Computed values

formula	symmetry	method	maximum atomic magnetic moment μ_max [Bohr magnetons]	saturation magnetisation μ_0M_s [T]	energy by which FM order is favored over the best competing order [meV per magnetic atom]
triclinic NiFe2Se3	P-1	r²SCAN+rVV10	3.15	0.00	-117